First-principles data

Task: estimate the DFT (r2SCAN) result for intermetallic Fe15Pd in Pm-3m.
Answer: number of electrons in occupied 3d states per Fe atom 6.8, barycentre of the filled part of the Fe 3d band referenced to the Fermi energy -2.39 eV, number of electrons in occupied 4d states per Pd atom 9.2 and barycentre of the filled part of the Pd 4d band referenced to the Fermi energy -4.14 eV

Q: What does DFT (r2SCAN) give for La2Pt6P in C2/m?
A: The reflectivity (450 nm) is 46 %, the reflectivity (550 nm) is 51 %, the reflectivity (633 nm) is 55 % and the reflectivity (650 nm) is 56 %.

Q: What does r2SCAN+rVV10 give for sodium praseodymium terbium telluride (Na3Pr2TbTe6) in C2/m?
A: The effective mass of electrons is 0.44 mₑ.

Task: estimate the r2SCAN+rVV10 result for Tl2TcI2Br4 in C2/m.
Answer: ΔE_hull 0.0 meV atom⁻¹, cohesive energy 2.95 eV atom⁻¹, ρ 6.22 g/cm³ and DFT+SOC formation energy -0.658 eV atom⁻¹